First-principles data

| Crystal | System | Method | Remark | Isotropic ⁶⁷Zn hyperfine coupling [MHz] | Principal ⁶⁷Zn hyperfine value (smallest in size) [MHz] | Principal ⁶⁷Zn hyperfine value (middle in size) [MHz] | Principal ⁶⁷Zn hyperfine value (largest in size) [MHz] |
|---|---|---|---|---|---|---|---|
| amorphous Ga-Zn-O with Ga:Zn = 5:1 | Zn atom (neighbours O at 1.92, 1.97, 2.03, 2.10 and 2.37 Å; nearest metal Zn at 3.00 Å; 4.25 Å from the defect) at an O vacancy with two H 3.8 and 4.0 Å away (charge +1; as unbonded H and H on metal; the missing O was bonded to 3 Ga; the metals nearest to the vacant site are Ga at 1.7 Å, Ga at 2.1 Å, Ga at 2.5 Å, Ga at 3.0 Å and Ga at 3.4 Å) | r²SCAN | a learned potential made the glass; the isotropic part lacks core polarization; this form is never the stable one in HSE06 | 5.9 | 5.2 | 5.5 | 6.9 |